Simulation summary

non-crystalline Ru₆₀Al₁₅N₂₅, melt-quenched | PBEsol (remark: its elements have begun to separate, so it may depend on the cell's size; a learned potential made the glass) | DOS(E_F) 0.71 states/(eV atom)
interstitial F in the subsurface of Sc-terminated ScSi(010), axes c < a < b, the most weakly bound atom of an adsorbed layer of 10.3 F atoms/nm² (6 per cell), with the others left on the surface, most stable site 2.15 to 4.3 Å deep | rev-vdW-DF2 | lowest of three vibrational eigenfrequencies with only the F atom free to move 303 1/cm | ν_mid(F) (middle of 3 modes, fixed host) 332 1/cm | F vibrational frequency (highest of three modes, frozen lattice) 358 1/cm
baddeleyite (zirconium oxide), complex of Sc on the Zr site and Ge on the Zr site, charge -1, atom: Sc with 7 O at 2.03 to 2.67 Å, part of the defect | r²SCAN | Sc Bader charge q (ground state) 2.10 e
amorphous phase of In-Ga-Zn-O with 1:1:2 cation stoichiometry, Zn atom (bonded to 4 O at 1.91 to 2.06 Å) (the higher in coupling of 2 such), defect-free, quenched sample 7 | HSE06 on r2SCAN geometries (remark: such values missed their lab check; a learned potential made the glass) | ⁶⁷Zn quadrupole coupling constant (C_Q) 31.3 MHz